Computed values

Q: What does vdW-DF-C09 give for SrPd2Sb [Pmmn]?
A: The DOS within ~0.4 eV of EF is 0.441 states/eV per atom.

Task: estimate the r2SCAN+D3(BJ) result for monoclinic Ta2Mo2Se7Te [#6].
Answer: DOS within ~0.4 eV of EF 0.534 states/eV per atom

Task: estimate the r2SCAN result for Ni substituting for Co in Mn2Fe5Co [I4/mmm] (1 in 4).
Answer: DOS within ~0.4 eV of EF 0.797 states/eV per atom, spin polarization near the Fermi level -61.20 %, net spin magnetic moment per cell 88.3 Bohr magnetons and maximum site-projected spin moment 3.354 Bohr magnetons

Task: estimate the HSE06 result for the point defect As(Si) in tetragonal ScHf2Si2 [#127] (1 out of 12).
Answer: DOS within ~0.4 eV of EF 0.588 states/eV per atom

Task: estimate the GAM result for Fe substituting for Ni (site 2 of 2) in PtNi2CuAl4 [Pmmm] (1 in 8).
Answer: DOS within ~0.4 eV of EF 0.359 states/eV per atom, spin polarization near the Fermi level -5.84 %, net spin magnetic moment per cell 1.83 Bohr magnetons and maximum site-projected spin moment 1.880 Bohr magnetons

Task: estimate the HSE06 result for the point defect Tl(Al) (next to 6 Al and 6 Mn) in orthorhombic MnAl2 [#63] (1 out of 24) (remark: not the ground state).
Answer: DOS within ~0.4 eV of EF 0.388 states/eV per atom, spin polarization near the Fermi level -18.01 %, net spin magnetic moment per cell 44 Bohr magnetons and maximum site-projected spin moment 4.069 Bohr magnetons

Task: estimate the r2SCAN result for orthorhombic Fe8Pt4NiPd [#38].
Answer: DOS within ~0.4 eV of EF 0.684 states/eV per atom, spin polarization near the Fermi level -38.20 % and maximum site-projected spin moment 3.018 Bohr magnetons

Task: estimate the LDA result for Zr2SnTiTe8 [C2/m].
Answer: DOS within ~0.4 eV of EF 0.476 states/eV per atom